First-principles data

OFR2 run on In6N2P3Sb in Pm finished: average DOS within approximately ±0.4 eV of the Fermi level = 0.098 states/eV per atom
rVV10 run on ordered SnReS0.5Te3.5 in P3m1 finished: average DOS within approximately ±0.4 eV of the Fermi level = 0.694 states/eV per atom
MS1 run on ordered TiW0.5Mo0.5Se4 in Cm finished: average DOS within approximately ±0.4 eV of the Fermi level = 0.514 states/eV per atom
AM05 run on TaMnNiRh in I-4m2 finished: average DOS within approximately ±0.4 eV of the Fermi level = 0.851 states/eV per atom, maximum atom-resolved spin moment = 2.348 μ_B